Simulation summary

[PBEsol] potassium strontium calcium phosphide (K5SrCaP3) in I-4m2: formation energy = -0.59 eV/atom
[PBEsol] wurtzite MgTe, neutral Mg-site vacancy, 36-atom supercell: net magnetic moment of the simulation cell (spin only) = 2 Bohr magnetons, maximum spin magnetic moment on a single atom = 0.194 Bohr magnetons